First-principles data

compound  system  method  remark  result
the reaction NH3* → NH2* + H* on Ir(211) precovered with 1.6 acac per nm²  1.82 nm² cell, acac: acetylacetonate  harmonic transition-state theory on RPBE//rev-vdW-DF2  the layer rearranges into a lower form than its reference; the layer has a lower arrangement that the search missed; counts from the reactant's rearranged layer; the search may have missed a lower arrangement of the layer  200 °C forward rate constant, log10(k/s⁻¹) 2.5; 300 °C forward rate constant, log10(k/s⁻¹) 4.4; 400 °C forward rate constant, log10(k/s⁻¹) 5.7
*RhCl(PF3)2 → *Rh(PF3)2 + *Cl on Rh(211) predosed with boron to 11.2 atoms nm⁻²  in-plane cell area 1.78 nm²  harmonic transition-state theory on optB88-vdW//rev-vdW-DF2  the same calculation in rev-vdW-DF2 missed its lab check on clean surfaces' barriers; the surface itself rearranges; a bond is so stretched that an adsorbate may be little more than its pieces; it may split as it lands; only an estimate, as no saddle converged; may be too fast, as any rise to the separated fragments isn't counted  200 °C forward rate constant, log10(k/s⁻¹) 10.2; 300 °C forward rate constant, log10(k/s⁻¹) 10.7; 400 °C forward rate constant, log10(k/s⁻¹) 10.9
reaction Ru(Me-amd)2(CO)2* + O* → Ru(Me-amd)2(CO)* + CO2* on Ru(0001) precovered with 5.0 O per nm²  1.59 nm² cell, Me-amd: N,N'-dimethylacetamidinate  harmonic transition-state theory on RPBE//rev-vdW-DF2  the barrier may be far too high, as the path may not begin at the reactant's lowest pose; a lower path, on which other bonds change too, may exist; the barrier may be too low, as DFT didn't follow the whole path; DFT didn't follow the whole path; may be too fast, as any rise to the separated fragments isn't counted  log10 of the forward rate constant in s⁻¹ at 200 °C, per site at unit coverages -6.7; log10 of the forward rate constant in s⁻¹ at 300 °C, per site at unit coverages -2.9; log10 of the forward rate constant in s⁻¹ at 400 °C, per site at unit coverages -0.3